DFT results

Formula; Symmetry; System; Functional; Remark; Specific surface energy [J m⁻²]
RuSi15B8P8; No. 5; (11-2) face; r²SCAN; perhaps lowered by a distortion; 1.67